DFT results

compound; space group; system; theory; remark; result
Y5ZrN6; C2/m; interstitial Cl; r2SCAN; with one N atom pushed out of its site, with the framework broken; single-atom chlorine binding energy in the host -2.91 eV
V2SiO7; #205; point defect Cl_i; r2SCAN; -; "single-atom chlorine binding energy in the host -2.10 eV; excess volume of the cell with one added Cl atom over the pristine cell 7.0 Å^3; change in total magnetic moment of the cell on adding one Cl atom 1 μB"
Zr2GaC; P63/mmc; interstitial Cl; r2SCAN; with one Ga atom pushed out of its site, with the framework broken; single-atom chlorine binding energy in the host 2.30 eV
Hf2NbC2; #15; point defect Cl_i; r2SCAN; -; "single-atom chlorine binding energy in the host 0.70 eV; excess volume of the cell with one added Cl atom over the pristine cell 11.0 Å^3; change in total magnetic moment of the cell on adding one Cl atom 0.00 μB"
Zr3Cu4Ge6; #139; point defect Cl_i; r2SCAN; with the framework broken; single-atom chlorine binding energy in the host -2.71 eV
Nb3Al2C; P4132; interstitial Cl; r2SCAN; with the framework broken; single-atom chlorine binding energy in the host -4.75 eV
Fe5Co; #65; point defect Cl_i; r2SCAN; -; "single-atom chlorine binding energy in the host -4.37 eV; excess volume of the cell with one added Cl atom over the pristine cell 22.2 Å^3; change in total magnetic moment of the cell on adding one Cl atom 0.85 μB"
Nb10C7; #12; point defect Cl_i; r2SCAN; -; "single-atom chlorine binding energy in the host 0.02 eV; excess volume of the cell with one added Cl atom over the pristine cell 10.3 Å^3; change in total magnetic moment of the cell on adding one Cl atom 0.00 μB"